tellurium replacing germanium at the interface between NiGe(101) and Ge(111), 1.79·10¹⁴ at./cm² / r2SCAN (remark: an idealized interface; this method failed its lab check) / shift of the electron barrier (doped less clean): -0.07 eV
interfacial C occupying the N site at the Pt(001)/GaN(0001) contact, 1.42·10¹⁴ at./cm² / HSE06 (remark: a coarse k-mesh; an idealized interface; the same calculation in r2SCAN failed its lab check on Si and Ge) / shift of the electron barrier (doped less clean): -0.03 eV